Calculated properties

Formula & Case & Theory & Remark & Shortest Al–O bond [Å] & Maximum Al–O bond length [Å] & Surface–adsorbate Al–O bond length [Å] \\
\hline
OH-terminated amorphous Al₂O₃ (7.2 OH nm⁻²) & surface Al atom (bonded to 5 O, and to O of the adsorbate; 3.4 Å below the adsorbate-free surface's top heavy atom) beside reacted OH (turned into H2O (with H from the slab, on Al)), coverage 0.90 per nm² & r2SCAN+rVV10 & one small patch, and a learned potential made the glass; the surface is metastable, as it has a lower form; other products may be lower & 1.78 & 1.96 & 2.12 \\